Calculated properties

We ran hybrid DFT (HSE06) on the vacancy–P complex (V_Si–P_Ge) in zinc-blende Si0.5Ge0.5 (ordered alloy, total magnetic moment 2 μB for q = -1 and 1 μB for q = -2) (remark: the spin is unsure) and found that its ε(1-/2-) − Ev is 0.86 eV and its Ec − ε(1-/2-) is 0.23 eV. We ran DFT (r2SCAN) on W replacing Hf (W_Hf) in Hf1 O2 [Pca21] (overall spin moment 1 μB when the defect charge is -3, 0 μB when it is -4) (remark: this method missed its lab check) and found that its ε(3-/4-) − Ev is 4.60 eV and its Ec − ε(3-/4-) is 0.33 eV. When an Ca atom inserted into amorphous La2Si2O7 (most stable site in each amorphous cell, cell-averaged) is calculated with DD-PBE0 on r2SCAN geometries (remark: not checked against measurements; a learned potential made the glass; a charge between them is left out, as it didn't stay on the guest), the ε(2+/0) − Ev is 5.53 eV. When Sn replacing Hf (Sn_Hf) in hafnon (HfSiO4) (overall spin moment 1 μB when the defect charge is -1, 0 μB when it is -2) is calculated with DD-r2SCAN (remark: one charge is never the lowest (negative U)), the ε(1-/2-) − Ev is 5.92 eV and the Ec − ε(1-/2-) is 2.67 eV. When an W atom inserted into amorphous GeSe (most stable site in each amorphous cell, cell-averaged) is calculated with DD-PBE0 on r2SCAN geometries (remark: not checked against measurements; a learned potential made the glass), the ε(3+/1+) − Ev is 0.32 eV and the ε(1+/0) − Ev is 0.60 eV. We ran DFT (r2SCAN) on the Zn–O complex (Zn_Ga–O_P) in Ga1 P1 (global-minimum configuration found for each charge state) (remark: the pair may not be bound; not checked against measurements) and found that its ε(0/2-) − Ev is 1.64 eV, its pressure derivative of the (0/-2) level position above the valence-band maximum is -7 meV/GPa and its pressure coefficient of EC − ε(0/-2) is -12 meV/GPa. We ran hybrid DFT (HSE06) on As replacing O (As_O) in monoclinic ZrO2 (O site surrounded by 3 Zr atoms averaging 2.09 Å away, m_tot(q = +6) = 1 μB, m_tot(q = +5) = 0 μB, q = +5 not in its ground-state configuration) (remark: it has rearranged away from the named sites; one charge is never the lowest (negative U); an unsure charge correction) and found that its ε(6+/5+) − Ev is 1.08 eV and its Ec − ε(6+/5+) is 4.21 eV. When Rh replacing Ga (Rh_Ga) in As1 Ga1 (overall spin moment 1 μB when the defect charge is +1, 2 μB when it is 0) is calculated with DD-r2SCAN (remark: the spin is unsure), the ε(1+/0) − Ev is 0.41 eV and the Ec − ε(1+/0) is 0.94 eV. We ran DD-RSH-CAM on Ir on In's site in InAl3As4 [P-43m] (an ordered alloy) (remark: spin-orbit coupling matters here, and is left out; less sure for a partly filled d or f shell; a charge may not be stable) and found that its ε(2+/1+) − Ev is 0.24 eV, its Ec − ε(2+/1+) is 2.02 eV, its ε(1-/2-) − Ev is 2.22 eV and its Ec − ε(1-/2-) is 0.03 eV. We ran hybrid DFT (HSE06) on Gd replacing Te (Gd_Te) in paratellurite (TeO2) (remark: a charge may not be stable; the host's gap may be too narrow; not checked against measurements; 4f levels left out) and found that its ε(3+/2+) − Ev is 0.22 eV and its Ec − ε(3+/2+) is 3.97 eV. When Re replacing In (Re_In) in ordered In0.75Al0.25As [P-43m] (alloy with ordered site occupancies) is calculated with DD-RSH-CAM (remark: spin-orbit coupling matters here, and is left out; less sure for a partly filled d or f shell), the ε(1+/0) − Ev is 0.56 eV and the Ec − ε(1+/0) is 0.59 eV. When Br replacing Se (Br_Se) in ordered Mg0.25Zn0.75Se [P-43m] (alloy with ordered site occupancies) is calculated with DD-RSH-CAM + a hydrogenic model with r2SCAN's band mass (remark: this method missed its lab check), the ε(1+/0) − Ev is 3.34 eV and the Ec − ε(1+/0) is 0.03 eV. When a F interstitial (F_i) in Aurivillius-phase SrBi2Ta2O9 [Cmc21] is calculated with DD-RSH-CAM (remark: a lower state may be missing; the guest may have taken a host atom's site; this method missed its lab check), the ε(4+/1+) − Ev is 1.57 eV, the Ec − ε(4+/1+) is 2.86 eV, the ε(1+/1-) − Ev is 2.11 eV and the Ec − ε(1+/1-) is 2.32 eV. When Rh replacing B (Rh_B) in cubic BAs [F-43m] is calculated with DD-RSH-CAM (remark: less sure for a partly filled d or f shell; a charge may not be stable), the ε(2+/1+) − Ev is 0.05 eV and the Ec − ε(2+/1+) is 1.75 eV. When P replacing O (P_O) in ordered Mg0.5Zn0.5O [Pmc21] (ordered alloy, 2a site coordinated by 2 Mg and 2 Zn at an average distance of 1.98 Å) is calculated with r2SCAN with HSE06 band edges (remark: an unsure finite-size correction; the host's gap may be too narrow; this method missed its lab check), the ε(5+/3+) − Ev is 1.76 eV, the Ec − ε(5+/3+) is 2.11 eV, the ε(3+/1+) − Ev is 1.77 eV and the Ec − ε(3+/1+) is 2.09 eV. When Ir on As's site in monoclinic As2Se3 [P21/c] (on the 4e site with 3 Se neighbours at a mean 2.43 Å) is calculated with r2SCAN+rVV10 with HSE06 band edges (remark: a lower state may be missing; spin-orbit coupling matters here, and is left out; less sure for a partly filled d or f shell), the ε(0/2-) − Ev is 1.36 eV and the Ec − ε(0/2-) is 0.64 eV. When a C interstitial (C_i) in ordered In0.25Al0.75P [P-43m] (alloy with ordered site occupancies) is calculated with r2SCAN with HSE06 band edges (remark: a lower state may be missing; a charge may not be stable; the host's gap may be too narrow), the ε(2+/1+) − Ev is 0.24 eV, the Ec − ε(2+/1+) is 2.16 eV, the ε(1+/0) − Ev is 1.43 eV, the Ec − ε(1+/0) is 0.97 eV, the ε(0/1-) − Ev is 1.64 eV and the Ec − ε(0/1-) is 0.77 eV. When Bi replacing Si (Bi_Si) in C1 N4 Si2 [Aea2] is calculated with r2SCAN with HSE06 band edges + a polaron self-interaction correction (remark: spin-orbit coupling matters here, and is left out; the host's gap may be too narrow; this method missed its lab check), the ε(0/1-) − Ev is 2.03 eV and the Ec − ε(0/1-) is 3.75 eV. When the Ca–Ca complex (Ca_Al–Ca_Al) in Al1 N1 (global-minimum configuration found for each charge state) is calculated with DFT (r2SCAN) (remark: the spin is unsure; not checked against measurements), the ε(1+/0) − Ev is 0.17 eV, the pressure derivative of the (+1/0) level position above the valence-band maximum is -2 meV/GPa and the pressure coefficient of EC − ε(+1/0) is 44 meV/GPa. We ran hybrid DFT (HSE06) on Se on O's site in α-MoO3 [Pnma] (on the 4c site with 1 Mo neighbours at a mean 1.67 Å) (remark: a less sure level; the host's gap is unsure) and found that its ε(4+/3+) − Ev is 1.60 eV, its Ec − ε(4+/3+) is 1.92 eV, its ε(3+/2+) − Ev is 2.00 eV, its Ec − ε(3+/2+) is 1.52 eV, its ε(2+/0) − Ev is 2.20 eV and its Ec − ε(2+/0) is 1.32 eV. When Be on B's site next to a vacancy of B in BN [F-43m] (in its lowest form at each charge) is calculated with DFT (r2SCAN) (remark: the spin is unsure; the pair may not be bound; not checked against measurements), the ε(0/1-) − Ev is 0.50 eV, the pressure derivative of the (0/-1) level position above the valence-band maximum is -2 meV/GPa and the pressure coefficient of EC − ε(0/-1) is 5 meV/GPa. We ran G0W0@r2SCAN + r2SCAN+rVV10 relaxation energies on Sb on Cd's site in Mg3CdTe4 [P-43m] (an ordered alloy) (remark: spin-orbit coupling matters here, and is left out; the host's gap may be too narrow; not converged with the cell's size; not checked against measurements) and found that its ε(1+/0) − Ev is 2.03 eV and its ε(0/1-) − Ev is 2.50 eV. We ran DD-r2SCAN on the vacancy–Hf complex (V_O–Hf_Al) in α-Al2O3 (global-minimum configuration found for each charge state) (remark: not checked against measurements) and found that its ε(1+/0) − Ev is 6.53 eV, its pressure derivative of the (+1/0) level position above the valence-band maximum is 7 meV/GPa and its pressure coefficient of EC − ε(+1/0) is 43 meV/GPa. When the Sn–S complex (Sn_Ge–S_Ge) in Ge (overall spin moment 0 μB when the defect charge is +2, 1 μB when it is +1) is calculated with hybrid DFT (HSE06), the ε(2+/1+) − Ev is 0.33 eV and the Ec − ε(2+/1+) is 0.47 eV.